Crystal  Symmetry  Theory  Calculated largest energy gap near the Fermi level [eV]  Calculated energy of the lowest unoccupied state relative to the highest occupied state [eV]
Li<sub>2</sub>PdH<sub>4</sub>  I4/mmm  HSE06  2.433  2.433